First-principles data

Task: estimate the HSE06 ΔSCF on r²SCAN geometries result for an O atom (neighbours Ga at 1.87 Å (which has 4 O), Ga at 1.90 Å (5 O), Ga at 1.93 Å (4 O); 2.35 Å from the defect) at interstitial H (charge -1; as H on metal; nearest metals Ga at 1.7 Å, Ga at 1.8 Å, Ga at 2.3 Å, Ga at 2.8 Å and In at 3.3 Å) in amorphous In-Ga-O with In:Ga = 1:5 (remark: not checked against measurements; a learned potential made the glass; usually not the lowest form at this charge; without the cell's charged background, about 0.2 eV higher per unit of positive charge).
Answer: O 1s core-level binding energy shift relative to the O average in the defect-free film -0.13 eV

Q: What does PBE0-D3(BJ)//ωB97X-D3(BJ) give for the gas-phase ion-pair formation e⁻ + SiH2(PMe3) → SiH2⁻ + PMe3⁺ + e⁻ (remark: not checked against measurements)?
A: The thermodynamic energy threshold E_thr at 0 K is 8.23 eV.

Q: What does DFT (PBEsol) give for rock salt AlN with B on 16.7% of the cation sites (stress-free, one quasi-random Al40B8N48 cell) (remark: the same calculation in r2SCAN+rVV10 missed its lab check)?
A: The energy relative to the wurtzite phase is 322.1 meV per formula unit.

Q: What does harmonic transition-state theory on optB88-vdW//rev-vdW-DF2 give for CH2CHC* → CHCHC* + H* on Ru(10-15) (remark: the same calculation in rev-vdW-DF2 missed its lab check on barriers)?
A: The 200 °C forward rate constant, log10(k/s⁻¹) is 10.3, the 300 °C forward rate constant, log10(k/s⁻¹) is 10.8, the 400 °C forward rate constant, log10(k/s⁻¹) is 11.2 and the log10(k_rev/s⁻¹) at 300 °C, per site at unit coverages is 7.4.

Q: What does transition-state theory on optB88-vdW//r²SCAN+rVV10 give for the reaction [C2H5O]* + Hf(NMe2)4 → NMe2* + [C2H5O]Hf(NMe2)3 (Hf(NMe2)4 = tetrakis(dimethylamido)hafnium) at a full inhibitor layer of ethanol (bound by EtOH → C2H5O* + ½ H2; 6.7 per nm²), less one molecule per cell, on clean W(110) (supercell area 1.48 nm², p_gas = 10 Pa) (remark: not checked against measurements; from a constrained structure, not a true saddle; its electronic state is in doubt; the final products' energy is unknown; the reference layer relaxed to a lower form; with estimated vibrations)?
A: The log10(r_net / s⁻¹) per site at 150 °C, competing reactions neglected is -40.2, the log10(r_net / s⁻¹) per site at 250 °C, competing reactions neglected is -33.9 and the log10(r_net / s⁻¹) per site at 350 °C, competing reactions neglected is -29.5.

Task: estimate the rev-vdW-DF2 result for a bilayer of WSSe (Se-W-S from the bottom) on WSSe (S-W-Se from the bottom) sliding from AbA BcB to AbA CaC stacking (stacking order: bottom → top, anions: uppercase) (remark: the same calculation in r2SCAN+rVV10 missed its lab check; sensitive to the choice of valence shells).
Answer: width of a shear domain wall in the Frenkel–Kontorova model 4.35 nm

Task: estimate the r²SCAN+rVV10 result for the tetragonal polymorph of ZrO2 (P42/nmc) with 6.25% of its cation sites taken by La and 6.25% by Nb (epitaxially strained to the (001) plane of the polar phase at 0% biaxial strain, in its own lowest-energy orientation, single Zr28La2Nb2O64 SQS).
Answer: effective coordination number (ECN) of La 7.8, mean bond length around La 2.416 Å, effective coordination number (ECN) of Zr 6.4, mean bond length around Zr 2.147 Å, effective coordination number (ECN) of Nb 4.3 and mean bond length around Nb 1.920 Å

Q: What does r²SCAN + a Boltzmann size-effect model give for D022 HfAl3 (I4/mmm, tetragonal) (D0_22 phase, single-crystalline, specularity parameter p = 0, average over crystal orientations) (remark: not checked against measurements; its bulk resistivity comes from a calculation that missed its lab check)?
A: The resistivity at 295 K for a film thickness of 5 nm is 23.1 μΩ cm, the resistivity at 295 K for a film thickness of 10 nm is 16.5 μΩ cm, the resistivity at 295 K for a film thickness of 20 nm is 12.9 μΩ cm and the resistivity at 295 K for a film thickness of 50 nm is 10.7 μΩ cm.

Task: estimate the r²SCAN+rVV10 result for the reaction Al* + 3 F* + 2 CH4(g) → Al vacancy + AlF(CH3)2(g) + 2 HF(g) at a top Al atom (originally bonded to 3 O and 3 F) on fluorinated α-Al2O3(0001) with 15.3×10¹⁴ F/cm² (periodic surface cell, 1.37 nm² in area) (remark: this method missed its lab check on which materials etch).
Answer: ΔE_rxn per atom removed (overall reaction) 8.66 eV

Task: estimate the ωB97M-V/C-PCM//B3LYP-D4 result for Si–N bond cleavage in the silicon nitride cluster model Si(NH2)3-NHSiH3 by HF with acetic acid in aqueous solution (with 3 extra water molecules treated explicitly, 1 mol L⁻¹ preassembled etchant, via an associative pathway) (remark: this method missed its lab check).
Answer: ΔG of the product complex vs. separated reactants (25 °C) -85.3 kJ mol⁻¹

Q: What does r2SCAN meta-GGA give for an O atom (neighbours Zn at 1.97 Å (which has 4 O), Zn at 2.02 Å (4 O), In at 2.08 Å (5 O), Zn at 2.10 Å (5 O); 2.47 Å from the defect) at an O vacancy (charge +2; the missing O was bonded to 2 In and 2 Zn; nearest metals Zn at 2.1 Å, In at 2.4 Å, In at 2.5 Å, Zn at 2.5 Å and In at 3.2 Å) in amorphous InGaZnO_x (In/Ga/Zn molar ratio 3/1/2) (remark: not checked against measurements; a learned potential made the glass; without the cell's charged background, about 0.2 eV higher per unit of positive charge; with the core hole its sign may differ)?
A: The O 1s binding energy shift without final-state effects, relative to the O average in the defect-free film is 0.54 eV and the initial-state O 1s core-level shift (CLS) from the same atom's binding energy in the pristine structure is 0.68 eV.

Q: What does B2GP-PLYP-D3(BJ)//ωB97X-D3(BJ) give for gas-phase negative ion formation via e⁻ + SiHI2 → SiHI⁻ + I (remark: not checked against measurements)?
A: The thermodynamic energy threshold E_thr at 0 K is 0.53 eV.